DFT results

Na2GeN2 [C2/m]
functional: PBEsol
VRH shear modulus G: 14.26 GPa
Young's modulus (Voigt–Reuss–Hill average): 38.24 GPa
Poisson's ratio (Voigt–Reuss–Hill average): 0.341
longitudinal sound speed in the polycrystalline material: 4.430 km s⁻¹
aggregate shear-wave velocity VS: 2.177 km s⁻¹

orthorhombic Ti4MoCo [Cmmm, #65]
functional: HSE06
density of states within about 0.2 eV of the Fermi energy: 0.855 states/eV per atom

NiAs-type BeSe, at 6 gigapascals
functional: HISS
electron band mass: 0.37 m₀

BaYPdNiO5 [P4mm], at 2.5 GPa
functional: PBEsol
density of states within about 0.2 eV of the Fermi energy: 0.281 states/eV per atom

cubic Ti4IrRh3As4 [P-43m, #215], keeping the Hf4IrRh3As4 lattice
functional: PET-OMAD-S+D3(BJ) (machine-learned potential)
bulk modulus B0: 124 GPa

triclinic C8H26Al2N4 [P-1, #2], biaxially strained by +2% in the (001) plane
functional: r2SCAN+D3(BJ)
directionally averaged hole effective mass (harmonic mean): 3.191 m₀
energy difference ΔE with respect to the unstrained lattice: 0.313 meV per atom
average in-plane stress (σxx + σyy)/2 (tensile > 0): 0.340 GPa

orthorhombic CsGaTe2 [Ama2, #40], +0.75% [100]/[001] shear strain
functional: optB88-vdW
directionally averaged hole effective mass (harmonic mean): 0.929 m₀

monoclinic CdGeCl4 [C2/m, #12], keeping the CdGeBr4 lattice
functional: HSE06
theoretical energy band gap: 4.00 eV

triclinic C23H11F5O2S2 [P-1, #2], at 0.5 gigapascals
functional: sX-LDA
theoretical energy band gap: 1.78 eV

hexagonal CaAu5 [P6/mmm, #191]
functional: r²SCAN
VRH shear modulus G: 31.86 GPa
Young's modulus (Voigt–Reuss–Hill average): 87.28 GPa
c11: 158.1 GPa
c12: 82.92 GPa
c13: 83.78 GPa
c33: 190.5 GPa

trigonal MoNbSeTe3 [P3m1, #156], keeping the MoVSeTe3 lattice
functional: r2SCAN+rVV10
net magnetization: 0.14 μB/atom

hexagonal ZrCuGa [P63/mmc, #194]
functional: r²SCAN
unit-cell parameter a: 4.198 Å
cell length c: 6.472 Å
calculated density: 7.547 g/cc
⟨dNN⟩: 2.587 Å

monoclinic ordered Mg0.25Zn0.75O [Pm, #6], ε_[001] = -0.75%, uniaxial
functional: PET-OMat-S (machine-learned potential)
energy difference ΔE with respect to the unstrained lattice: 0.259 meV per atom
uniaxial normal stress (compression negative): -0.896 GPa

trigonal La2Cu6Ga [P-3m1, #164]
functional: r²SCAN
density of states within about 0.2 eV of the Fermi energy: 0.480 states/eV per atom

orthorhombic Ca2RuO4 [Cmce, #64], at 12 gigapascals
functional: PBEsol
theoretical energy band gap: 0.00 eV

tetragonal MgAg5P [P4/mmm, #123]
functional: LAK
density of states within about 0.2 eV of the Fermi energy: 0.295 states/eV per atom